Crystal  Space group  System  Theory  Result
ScZr3  P4/mmm  -  AM05  volume per atom 23 Å³ per atom
trigonal Ge9 Si7  P3m1, #156  +2.4% strain along the [0001] axis, no transverse cell relaxation  PET-OMat-S (machine-learned potential)  ΔE vs. the undeformed cell 6.134 meV atom⁻¹; axial stress under uniaxial loading (tensile positive) 3.627 GPa